DFT results

glassy InGaZnO₄, O atom (bonded to 2 In, 1 Ga and 1 Zn; to 1 In, 1 Ga and 1 Zn without the defect; 3.99 Å from the defect) at an O vacancy holding one H (charge -1; as H on metal; the missing O was bonded to 1 In, 2 Ga and 1 Zn; nearest metals Ga at 2.0 Å, Zn at 2.0 Å, Ga at 2.2 Å, In at 2.4 Å and Zn at 3.3 Å) | HSE06 on r2SCAN geometries (remark: such values missed their lab check; a learned potential made the glass; it may ionize in a larger cell; metals trap two of the electrons, and in HSE06 such forms are almost never as stable as charge +1) | ¹⁷O C_Q 3.29 MHz
amorphous phase of In-Ga-Zn-O with 3:1:1 cation stoichiometry, O atom (bonded to 3 In and 1 Ga; 3.29 Å from the defect) at an O vacancy holding two H (charge +2; as one H on metal and a hydroxyl; the missing O was bonded to 2 In and 2 Zn; nearest metals In at 2.0 Å, Zn at 2.2 Å, In at 2.4 Å, Zn at 2.7 Å and Zn at 3.1 Å) | HSE06 on r2SCAN geometries (remark: such values missed their lab check; a learned potential made the glass) | ¹⁷O C_Q -1.47 MHz